* ordered Si0.5Sn0.5 (F-43m, no. 216): DFT-PBE computed smallest direct gap 0.415 eV